First-principles data

At the RPBE//rev-vdW-DF2 level, the reaction N2O* → N2* + O* on Mo(110) precovered with 1.7 PhEt per nm² (1.75 nm² cell, PhEt: ethylbenzene) (remark: the layer rearranges into a higher form than its reference, and a lower one may exist; the search may have missed a lower arrangement of the layer; no saddle was found on the path) shows a proposed-path peak energy vs. separately adsorbed products of 3.27 eV and an E_max of the proposed path vs. gas-phase reactant of -1.58 eV. According to r2SCAN+rVV10//rev-vdW-DF2, the dissociation of adsorbed BH3 into BH2* and H* on Ir(211) bearing 1.6 hexafluoroacetylacetonate per nm² (1.82 nm² cell, hfac: hexafluoroacetylacetonate) (remark: the same calculation in rev-vdW-DF2 missed its lab check on clean surfaces' barriers; an adsorbed state may be short-lived; no saddle, as the path falls straight to the products; a reactant or product has no intact minimum; further bonds break past the saddle) has a proposed-path peak energy vs. separately adsorbed products of 0.14 eV.